DFT results

Calculations on La3TiBi2Sb3 (P63/mcm) with a learned potential, quasi-harmonic to first order, on a structure that the potential relaxed and DFT didn't yield a thermal expansion coefficient along the c axis at 300 K from a machine-learned potential of 12.9 ×10⁻⁶ K⁻¹. Calculations on orthorhombic Pd2CdIn3 (No. 51) with a learned potential, quasi-harmonic to first order, on a structure that the potential relaxed and DFT didn't yield a thermal expansion coefficient along the c axis at 300 K from a machine-learned potential of 13.0 ×10⁻⁶ K⁻¹. With a learned potential, quasi-harmonic to first order, on a structure that the potential relaxed and DFT didn't, we obtain for cubic Ca4Ni7Ge6 (No. 229) a thermal expansion coefficient along the c axis at 300 K from a machine-learned potential of 17.3 ×10⁻⁶ K⁻¹. Calculations on cubic LaLuCo4 (No. 216) with a learned potential, quasi-harmonic to first order, on a structure that the potential relaxed and DFT didn't yield a thermal expansion coefficient along the c axis at 300 K from a machine-learned potential of 14.2 ×10⁻⁶ K⁻¹. Calculations on Mg4Rh6AlP6 (Im-3m) with a learned potential, quasi-harmonic to first order, on a structure that the potential relaxed and DFT didn't yield a thermal expansion coefficient along the c axis at 300 K from a machine-learned potential of 9.6 ×10⁻⁶ K⁻¹. Calculations on hexagonal Nb5Ga4 (No. 193) with a learned potential, quasi-harmonic to first order, on a structure that the potential relaxed and DFT didn't yield a thermal expansion coefficient along the c axis at 300 K from a machine-learned potential of 7.5 ×10⁻⁶ K⁻¹. With a learned potential, quasi-harmonic to first order, on a structure that the potential relaxed and DFT didn't, we obtain for cubic NiIn (No. 221) a thermal expansion coefficient along the c axis at 300 K from a machine-learned potential of 16.3 ×10⁻⁶ K⁻¹. Calculations on tetragonal CaCd3Ge4P8 (No. 81) with a learned potential, quasi-harmonic to first order, on a structure that the potential relaxed and DFT didn't yield a thermal expansion coefficient along the c axis at 300 K from a machine-learned potential of -11.2 ×10⁻⁶ K⁻¹. With a learned potential, quasi-harmonic to first order, on a structure that the potential relaxed and DFT didn't, we obtain for ZrAs (P63/mmc) a thermal expansion coefficient along the c axis at 300 K from a machine-learned potential of 7.4 ×10⁻⁶ K⁻¹. As measured, TaN (hcp) has a linear thermal expansion coefficient of 3.6 10⁻⁶/K. Calculations on theta-TaN (No. 187) with PET-OMAD, quasi-harmonic to first order, on a structure that the potential relaxed and DFT didn't yield a thermal expansion coefficient along the c axis at 300 K from a machine-learned potential of 4.6 ×10⁻⁶ K⁻¹. Calculations on tetragonal Ta5Ga3 (No. 140) with a learned potential, quasi-harmonic to first order, on a structure that the potential relaxed and DFT didn't yield a thermal expansion coefficient along the c axis at 300 K from a machine-learned potential of 10.4 ×10⁻⁶ K⁻¹. Calculations on Hf2Os3Al9 (Cmcm) with a learned potential, quasi-harmonic to first order, on a structure that the potential relaxed and DFT didn't yield a thermal expansion coefficient along the c axis at 300 K from a machine-learned potential of 4.4 ×10⁻⁶ K⁻¹. Calculations on MgRuSn (P4/nmm) with a learned potential, quasi-harmonic to first order, on a structure that the potential relaxed and DFT didn't yield a thermal expansion coefficient along the c axis at 300 K from a machine-learned potential of 14.4 ×10⁻⁶ K⁻¹. Calculations on tetragonal HfCu2Si2 (No. 139) with PET-OMAD, quasi-harmonic to first order, on a structure that the potential relaxed and DFT didn't yield a thermal expansion coefficient along the c axis at 300 K from a machine-learned potential of 14.7 ×10⁻⁶ K⁻¹. Calculations on Pd2In3Pb (Pmma) with a learned potential, quasi-harmonic to first order, on a structure that the potential relaxed and DFT didn't yield a thermal expansion coefficient along the c axis at 300 K from a machine-learned potential of 14.6 ×10⁻⁶ K⁻¹. With a learned potential, quasi-harmonic to first order, on a structure that the potential relaxed and DFT didn't, we obtain for orthorhombic NbCoB2 (No. 62) a thermal expansion coefficient along the c axis at 300 K from a machine-learned potential of 6.2 ×10⁻⁶ K⁻¹. Calculations on cubic Zr3Ni3Sb4 (No. 220) with a learned potential, quasi-harmonic to first order, on a structure that the potential relaxed and DFT didn't yield a thermal expansion coefficient along the c axis at 300 K from a machine-learned potential of 10.5 ×10⁻⁶ K⁻¹. With a learned potential, quasi-harmonic to first order, on a structure that the potential relaxed and DFT didn't, we obtain for Lu2ScPd3As3 (Amm2) a thermal expansion coefficient along the c axis at 300 K from a machine-learned potential of 16.1 ×10⁻⁶ K⁻¹. Calculations on tetragonal LiLa3Sb2Te2 (No. 123) with a learned potential, quasi-harmonic to first order, on a structure that the potential relaxed and DFT didn't yield a thermal expansion coefficient along the c axis at 300 K from a machine-learned potential of 12.5 ×10⁻⁶ K⁻¹. With a learned potential, quasi-harmonic to first order, on a structure that the potential relaxed and DFT didn't, we obtain for PdGa (P213) a thermal expansion coefficient along the c axis at 300 K from a machine-learned potential of 12.9 ×10⁻⁶ K⁻¹. With PET-OMat, quasi-harmonic to first order, on a structure that the potential relaxed and DFT didn't, we obtain for trigonal ErGeNbO6 (No. 149) a thermal expansion coefficient along the c axis at 300 K from a machine-learned potential of 11.3 ×10⁻⁶ K⁻¹. Calculations on orthorhombic SrTcB4 (No. 55) with a learned potential, quasi-harmonic to first order, on a structure that the potential relaxed and DFT didn't yield a thermal expansion coefficient along the c axis at 300 K from a machine-learned potential of 6.1 ×10⁻⁶ K⁻¹.